Calculated properties

r²SCAN gives ScAu4Zn3 (space group P4/mmm) a DOS at the Fermi level (SOC included) of 0.33 per eV per atom.

r2SCAN+rVV10 gives Ba2PdSe (space group Cmcm) an imaginary part of the interband dielectric function at 0.5 eV of 9.3, an imaginary part of the interband dielectric function at 0.75 eV of 5.9, an imaginary part of the interband dielectric function at 1 eV of 5.3, an imaginary part of the interband dielectric function at 1.25 eV of 7.9, an imaginary part of the interband dielectric function at 1.5 eV of 9.6 and an imaginary part of the interband dielectric function at 2 eV of 5.1.